Compound & Space group & System & Theory & Nearest-neighbour Pt–Se distance, charge state +1 [Å] & Magnitude of the Pt displacement from its lattice site for defect charge +1 [Å] & Nearest-neighbour Pt–Se distance, charge state -2 [Å] & Magnitude of the Pt displacement from its lattice site for defect charge -2 [Å] \\
\hline
2H-WSe2 & P63/mmc & Pt on W's site & r2SCAN+rVV10 & 2.44 & 0.59 & 2.42 & 0.72 \\